{"formula": "single-layer TaOI2 with the NbOI2-type structure", "case": "after relaxation of an initially polar structure", "xc": "DFT-LDA", "remark": "not checked against measurements; it has no polar well", "lattice constant along the metal-oxygen chain axis [Å]": 3.842, "lattice constant along the halogen-bridged axis [Å]": 7.345, "thickness between its outer atomic planes [Å]": 4.56, "metal dimerization (long minus short metal-metal distance across the halogen bridges) [Å]": 1.258}